DFT results

r²SCAN+rVV10 predicts that YPSe3S [P-1] has an elastic tensor component C11 of 72.2 GPa, an elastic tensor component C12 of 13.9 GPa, an elastic tensor component C13 of 14.5 GPa, an elastic tensor component C22 of 62.0 GPa, an elastic tensor component C23 of 11.8 GPa and an elastic tensor component C33 of 25.1 GPa.
r²SCAN gives Mg4Sn5 [I4/mmm] a volume-normalised absorption cross-section of a small spherical particle in water over 400–700 nm of 5.8 μm²/μm³ and a volume-normalised absorption cross-section of a small spherical particle in water over 700–1350 nm of 1.8 μm²/μm³.
r²SCAN predicts that LaY15Sc4 [P4/mmm] has a minimum yttrium–scandium bond distance d_min of 3.50 Å, a shortest Y–Y bond length of 3.52 Å and a minimum lanthanum–yttrium bond distance d_min of 3.54 Å.
r²SCAN predicts that Fe2Pt3Au [P4/mmm] has a theoretical VBM–CBM gap of 0.00 eV.
r²SCAN+rVV10 gives PtSiBi [R-3m] a principal component of the electric field gradient at the silicon site of 0.51 ×10²¹ V/m², an EFG asymmetry parameter η at the Si site of 0.00, a principal component of the electric field gradient at the bismuth site of 13.1 ×10²¹ V/m², an EFG asymmetry parameter η at the Bi site of 0.00, an absolute value of eQV_zz/h at the bismuth nucleus of 133 MHz and a highest nuclear quadrupole resonance frequency of bismuth of 22.2 MHz.
r²SCAN predicts that CaB2S4 [R-3] has a bulk/shear modulus ratio of 2.82, a longitudinal sound velocity of 4.61 km/s, a v_t of 2.26 km/s, a mean sound speed of 2.54 km/s, a T_D of 275 K and a κ_min of 0.67 W/m-K.
r²SCAN predicts that UO2(IO3)2 [P21/c] has a principal component of the electric field gradient at the uranium site of 88.8 ×10²¹ V/m², an EFG asymmetry parameter η at the U site of 0.12, a principal component of the electric field gradient at the iodine site of -59.9 ×10²¹ V/m², an EFG asymmetry parameter η at the I site of 0.34, an absolute value of eQV_zz/h at the iodine nucleus of 996 MHz and a highest nuclear quadrupole resonance frequency of iodine of 292 MHz.
r²SCAN+U gives LaCoSeO6 [P312] a number of 4p electrons per selenium atom in filled states of 1.4, a DOS-weighted average of E − E_VBM over occupied Se 4p states of -6.66 eV, a number of 2p electrons per oxygen atom in filled states of 4.8 and a DOS-weighted average of E − E_VBM over occupied O 2p states of -3.01 eV.
r²SCAN+rVV10 gives La4SnSbN [Cmcm] an average La Bader charge of 1.40 e, an average Sn Bader charge of -1.98 e, an average Sb Bader charge of -1.85 e and an average N Bader charge of -1.78 e.
r²SCAN predicts that Nb6RhIr [Pm-3] has a ΔE_f of -0.40 eV atom⁻¹.
r²SCAN+U gives Li4FeSiO6 [C2] a density-of-states mass of conduction electrons of 12 m₀, an effective density of states in the conduction band at 300 K of 1e+21 cm^-3, a gap to the next-higher conduction band in the same spin channel of 0.04 eV, a valence-band hole effective mass of 5.6 m₀, a hole density-of-states effective mass of 8.2 m₀ and a N_v at 300 K of 5.8e+20 cm^-3.
r²SCAN gives Fe3Co3Ni2 [Immm] an imaginary dielectric function ε_2 (interband only) at 0.5 eV of 24, an imaginary dielectric function ε_2 (interband only) at 0.75 eV of 20, an imaginary dielectric function ε_2 (interband only) at 1 eV of 28, an imaginary dielectric function ε_2 (interband only) at 1.25 eV of 31, an imaginary dielectric function ε_2 (interband only) at 1.5 eV of 25 and an imaginary dielectric function ε_2 (interband only) at 2 eV of 20.
r²SCAN gives LiInZrS4 [Imma] a density-of-states mass of conduction electrons of 0.46 m₀, an effective density of states in the conduction band at 300 K of 7.9e+18 cm^-3, an E_CB2 − E_CB1 of 0.18 eV, a valence-band hole effective mass of 1.1 m₀, a hole density-of-states effective mass of 5.1 m₀ and a N_v at 300 K of 2.9e+20 cm^-3.
r²SCAN predicts that TaPt3 [P2_1/m] has an intensity reflection coefficient at 450 nm of 54 %, an intensity reflection coefficient at 550 nm of 51 %, an intensity reflection coefficient at 633 nm of 51 % and an intensity reflection coefficient at 650 nm of 51 %.
HSE06 predicts that NiAs-type BeTe [P63/mmc] has a theoretical VBM–CBM gap of 0.00 eV. When BeTe (F-43m) is measured, the band gap is 2.8 eV.
r²SCAN gives Y3Mg3IrPd2 [P-62m] an imaginary dielectric function ε_2 (interband only) at 0.5 eV of 76, an imaginary dielectric function ε_2 (interband only) at 0.75 eV of 47, an imaginary dielectric function ε_2 (interband only) at 1 eV of 40, an imaginary dielectric function ε_2 (interband only) at 1.25 eV of 30, an imaginary dielectric function ε_2 (interband only) at 1.5 eV of 21 and an imaginary dielectric function ε_2 (interband only) at 2 eV of 14.